First-principles data

GGA-PBEsol run on AlPtGe (F-43m) finished: bulk modulus = 140 GPa
strained cells' levels (r²SCAN, without spin-orbit coupling) run on GaSiO2N (C2/m), temperature: 300, bands: hse06, carriers: electrons, doping: 19 finished: electrons' deformation potential = 7.8 eV
r²SCAN run on Pd3Co2 (R-3m), (01-15) surface finished: surface energy = 1.44 J/m²
r²SCAN+rVV10 run on Sn5P12S5 (Pm) finished: calculated band gap = 0.28 eV
HSE06 run on RuMgGdB6 (Pbam) finished: calculated least direct gap = 0.64 eV
HSE06 run on Ru4Ga4Ge4Si (Cmce) finished: calculated least direct gap = 0.48 eV
r²SCAN+U+rVV10 run on VTaO5 (P4/n) finished: calculated band gap = 2.41 eV
MPB, on r²SCAN with the gap of HSE06 run on ZnCdTeSe (R3m) finished: shortest wavelength at which a waveguide's dispersion is anomalous = 930 nm
r²SCANh run on WSrON2 (Pna21) finished: electronic permittivity = 7.14, lowest optical vibration at Γ = 84 cm⁻¹, highest vibration at Γ, with the longitudinal shift = 1085 cm⁻¹
r²SCAN run on SnInHf4C2 (P-6m2) finished: bulk modulus = 144 GPa
r²SCAN run on WInN2 (P-6m2) finished: net moment = 0.00 μB per atom
r²SCAN run on BeZnTe2 (P-4m2) finished: volume = 25.5 Å³ per atom
r²SCAN+U run on CuCs3O3 (P-1) finished: energy of formation = -1.16 eV per atom
r²SCAN run on antifluorite diberyllium boride (Fm-3m), (111) surface finished: surface energy = 1.87 J/m²
HSE06 run on BeB2C4 (Cm) finished: energy of formation = 0.01 eV per atom
r²SCAN run on Sn2As5 (C2/m) finished: net moment = 0.00 μB per atom